Calculated properties

BaFe2(PO4)2 [P1] was studied in r²SCAN+U, where its percent change of axes for 1 percent of volume (a) equals 0.13, its percent change of axes for 1 percent of volume (b) equals 0.12 and its percent change of axes for 1 percent of volume (c) equals 0.67.

IrTe6Br3 [R-3c] was studied in r²SCAN and r²SCAN+rVV10, where its highest polar longitudinal frequency equals 185 cm-1.

Sr₂ZnP₂ [Ibam, No. 72] was studied in r²SCAN+rVV10, where its highest phonon frequency equals 309 cm-1, its highest longitudinal phonon frequency at gamma equals 309 cm-1, its mean phonon frequency equals 164 cm-1, its Debye temperature of the mean phonon frequency equals 314 K, its widest phonon gap equals 0 cm-1 and its zero point energy equals 30.4 meV/atom.

Within r2SCAN meta-GGA, Cs2CuF4 [Cmce] (at 300 K) is found to have a frequency below which heat is carried (50%) of 29 cm-1 and a frequency below which heat is carried (90%) of 116 cm-1.

Within r2SCAN meta-GGA, Mg₃PdAg₂ [P4/mmm, No. 123] is found to have a resistivity at 300 K (a) of 4.2 μΩ cm and a resistivity at 300 K (c) of 5.0 μΩ cm.

Ba2Yb(BO3)2Cl [P21/m] (at 300 K) was studied in r2SCAN meta-GGA, where its lattice thermal conductivity within one 100 nm grain (a) equals 1.4 W/(m K), its lattice thermal conductivity within one 100 nm grain (b) equals 1.5 W/(m K) and its lattice thermal conductivity within one 100 nm grain (c) equals 0.97 W/(m K).

Al₂SnTe [I-42d, No. 122] (300 K) was studied in r²SCAN+rVV10, where its lattice thermal conductivity (a) equals 19 W/(m K), its lattice thermal conductivity (b) equals 19 W/(m K) and its lattice thermal conductivity (c) equals 17 W/(m K).

Within HSE06 + spin-orbit coupling, electrons in Sr₂GaGeP [P2₁/m, No. 11] is found to have a highest power factor over relaxation time (300 K) of 16 ×10¹⁰ W/(m K² s), a highest power factor over relaxation time (600 K) of 33 ×10¹⁰ W/(m K² s) and a highest power factor over relaxation time (900 K) of 46 ×10¹⁰ W/(m K² s).

Tl3NbS4 [I-43m] was studied in r²SCAN+rVV10 (remark: has imaginary modes), where its most imaginary phonon frequency equals -6 cm-1, its highest phonon frequency equals 438 cm-1 and its highest longitudinal phonon frequency at gamma equals 438 cm-1.

NaTbS2 [R-3m] was studied in r2SCAN meta-GGA, where its electronic permittivity equals 4.83, its ionic permittivity equals 8.12, its refractive index equals 2.20, its birefringence equals 0.274, its reflectance below the gap equals 0.140 and its electronic polarisability equals 12.2 Å³ per formula unit.

neodymium aluminum borate [R32, No. 155] was studied in r2SCAN meta-GGA (remark: signs depend on the cell's orientation), where its piezoelectric strain coefficient (d11) equals -6.0 pC/N and its piezoelectric strain coefficient (d14) equals 8.3 pC/N.

Within HSE06 + spin-orbit coupling, Sn₄TeS₃ [Pm, No. 6] is found to have a undoped Seebeck coefficient with scattering by density of states (600 K) of 279 μV/K and a undoped Seebeck coefficient with scattering by density of states (900 K) of 250 μV/K.